monoclinic NbTe₂, (010) surface, 5.4 Å film; PET-OMAD-S (machine-learned potential); surface energy 0.68 J/m2